* a-In–Ga–Zn–O with cation ratio In:Ga:Zn = 1:1:4, O atom (bonded to 1 Ga and 2 Zn at 1.81 to 2.02 Å), pristine, quenched model 2: r2SCAN (remark: such values missed their lab check; a learned potential made the glass) C_Q (e²qQ/h) of ¹⁷O -4.30 MHz, electric field gradient asymmetry parameter 0.59
* amorphous In-Ga-Zn oxide (In:Ga:Zn = 2:1:3), O atom (neighbours Ga at 1.90 Å (which has 5 O), Zn at 2.09 Å (5 O), In at 2.10 Å (5 O), Zn at 2.12 Å (4 O); 3.79 Å from the defect) at interstitial H (charge -1; as H on metal; nearest metals Zn at 1.6 Å, Zn at 1.9 Å, Zn at 2.8 Å, Zn at 3.0 Å and In at 3.1 Å): HSE06 on r²SCAN geometries (remark: such values missed their lab check; a learned potential made the glass; the structure isn't a minimum in HSE06; usually not the lowest form at this charge) C_Q (e²qQ/h) of ¹⁷O 2.48 MHz, electric field gradient asymmetry parameter 0.35
* low-density a-InGaZnO4 (ρ = 5.53 g/cm³), O atom (bonded to 1 Ga and 3 Zn at 1.91 to 2.19 Å), pristine, quenched model 5: r2SCAN (remark: such values missed their lab check; a learned potential made the glass) C_Q (e²qQ/h) of ¹⁷O 4.24 MHz, electric field gradient asymmetry parameter 0.28
* amorphous In-Ga-Zn oxide (In:Ga:Zn = 2:1:2), O atom (bonded to 3 In and 1 Zn; 3.47 Å from the defect) at an O vacancy holding one H (charge -1; as H on metal; the missing O was bonded to 1 In, 1 Ga and 2 Zn; nearest metals Ga at 1.5 Å, In at 1.9 Å, Zn at 2.2 Å, In at 3.0 Å and In at 3.6 Å): LAK on r²SCAN geometries (remark: such values missed their lab check; a learned potential made the glass; metals trap two of the electrons, and in HSE06 such forms are almost never as stable as charge +1) C_Q (e²qQ/h) of ¹⁷O -1.91 MHz
* amorphous In-Ga-Zn oxide (In:Ga:Zn = 3:1:2), O atom (bonded to 2 In and 1 Zn; 3.46 Å from the defect) at interstitial H (charge -1; as a hydroxyl; nearest metals Zn at 2.2 Å, In at 2.4 Å, In at 2.6 Å, In at 2.7 Å and Ga at 3.0 Å): HSE06 on r²SCAN geometries (remark: such values missed their lab check; a learned potential made the glass; metals trap two of the electrons, and in HSE06 such forms are almost never as stable as charge +1) C_Q (e²qQ/h) of ¹⁷O 5.00 MHz
* non-crystalline Ga-Zn oxide of metal composition Ga:Zn = 1:5, O atom (bonded to 2 Ga and 1 Zn; 3.29 Å from the defect) at an O vacancy (charge 0; the missing O was bonded to 1 Ga and 2 Zn; nearest metals Ga at 1.6 Å, Zn at 1.7 Å, Zn at 2.4 Å, Zn at 2.8 Å and Zn at 2.8 Å): r2SCAN (remark: such values missed their lab check; a learned potential made the glass) C_Q (e²qQ/h) of ¹⁷O 4.78 MHz, electric field gradient asymmetry parameter 0.38
* amorphous In-Ga-Zn oxide (In:Ga:Zn = 2:2:1), O atom (bonded to 2 Ga and 1 Zn at 1.79 to 2.02 Å), defect-free, quenched sample 7: r2SCAN (remark: such values missed their lab check; a learned potential made the glass) C_Q (e²qQ/h) of ¹⁷O 5.34 MHz, electric field gradient asymmetry parameter 0.44
* a-In–Ga–Zn–O with cation ratio In:Ga:Zn = 2:1:1, O atom (bonded to 2 In, 1 Ga and 1 Zn; 2.71 Å from the defect) at an O vacancy (charge +2; the missing O was bonded to 3 In; nearest metals In at 2.2 Å, In at 2.5 Å, Ga at 2.7 Å, Zn at 2.7 Å and Zn at 2.8 Å): HSE06 on r²SCAN geometries (remark: such values missed their lab check; a learned potential made the glass; includes a lasting rearrangement of the glass) C_Q (e²qQ/h) of ¹⁷O 2.49 MHz
* a-In–Ga–Zn–O with cation ratio In:Ga:Zn = 4:2:3, O atom (bonded to 2 In and 2 Ga; to 2 In, 2 Ga and 1 Zn without the defect; 3.65 Å from the defect) at interstitial H (charge +1; as a hydroxyl; nearest metals Zn at 2.4 Å, Zn at 2.5 Å, Ga at 2.6 Å, In at 2.7 Å and In at 2.8 Å): r2SCAN (remark: such values missed their lab check; a learned potential made the glass) C_Q (e²qQ/h) of ¹⁷O -2.43 MHz, electric field gradient asymmetry parameter 0.42
* amorphous In-Zn oxide (In:Zn = 1:2), O atom (bonded to 4 Zn; 3.83 Å from the defect) at interstitial H (charge -1; as a hydroxyl; nearest metals Zn at 2.4 Å, In at 2.4 Å, In at 2.8 Å, Zn at 3.0 Å and In at 3.0 Å): HSE06 on r²SCAN geometries (remark: such values missed their lab check; a learned potential made the glass; it may ionize in a larger cell; metals trap two of the electrons, and in HSE06 such forms are almost never as stable as charge +1) C_Q (e²qQ/h) of ¹⁷O 3.92 MHz
* amorphous In-Ga-Zn oxide (In:Ga:Zn = 1:1:2), O atom (bonded to 2 In and 2 Zn; 2.63 Å from the defect) at an O vacancy (charge 0; the missing O was bonded to 2 Ga and 1 Zn; nearest metals Ga at 1.4 Å, Ga at 1.4 Å, Zn at 2.1 Å, In at 3.1 Å and Zn at 3.2 Å): LAK on r²SCAN geometries (remark: such values missed their lab check; a learned potential made the glass) C_Q (e²qQ/h) of ¹⁷O 1.83 MHz
* non-crystalline In-Zn oxide of metal composition In:Zn = 1:3, O atom (bonded to 1 In and 3 Zn; 3.73 Å from the defect) at interstitial H (charge -1; as H on metal; nearest metals Zn at 1.6 Å, Zn at 1.9 Å, In at 2.9 Å, Zn at 3.0 Å and Zn at 3.0 Å): r2SCAN (remark: such values missed their lab check; a learned potential made the glass; usually not the lowest form at this charge) C_Q (e²qQ/h) of ¹⁷O 1.91 MHz, electric field gradient asymmetry parameter 0.21
* non-crystalline In-Ga oxide of metal composition In:Ga = 3:1, O atom (bonded to 2 In and 1 Ga; 2.40 Å from the defect) at interstitial H (charge -1; as H on metal; nearest metals In at 1.8 Å, In at 2.0 Å, Ga at 2.8 Å, In at 3.0 Å and Ga at 3.1 Å): r2SCAN (remark: such values missed their lab check; a learned potential made the glass; usually not the lowest form at this charge) C_Q (e²qQ/h) of ¹⁷O -3.51 MHz, electric field gradient asymmetry parameter 0.62
* non-crystalline Ga-Zn oxide of metal composition Ga:Zn = 1:2, O atom (bonded to 1 Ga and 3 Zn; 3.55 Å from the defect) at interstitial H (charge +1; as a hydroxyl; nearest metals Ga at 2.4 Å, Zn at 2.5 Å, Zn at 2.6 Å, Ga at 2.8 Å and Zn at 3.1 Å): LAK on r²SCAN geometries (remark: such values missed their lab check; a learned potential made the glass) C_Q (e²qQ/h) of ¹⁷O -2.50 MHz
* non-crystalline In-Zn oxide of metal composition In:Zn = 1:1, O atom (bonded to 3 In and 1 Zn; 2.70 Å from the defect) at an O vacancy holding two H (charge +2; as one H on metal and a hydroxyl; the missing O was bonded to 3 In and 1 Zn; nearest metals Zn at 1.9 Å, In at 2.2 Å, In at 2.2 Å, In at 2.7 Å and Zn at 3.3 Å): HSE06 on r²SCAN geometries (remark: such values missed their lab check; a learned potential made the glass; the structure isn't a minimum in HSE06) C_Q (e²qQ/h) of ¹⁷O 1.25 MHz
* amorphous In-Ga-Zn oxide (In:Ga:Zn = 1:3:2), O atom (bonded to 2 In and 1 Ga; 2.86 Å from the defect) at interstitial H (charge +1; as a hydroxyl; nearest metals Ga at 2.5 Å, Zn at 2.7 Å, In at 2.8 Å, Ga at 3.4 Å and Ga at 3.4 Å): r2SCAN (remark: such values missed their lab check; a learned potential made the glass) C_Q (e²qQ/h) of ¹⁷O 5.70 MHz, electric field gradient asymmetry parameter 0.14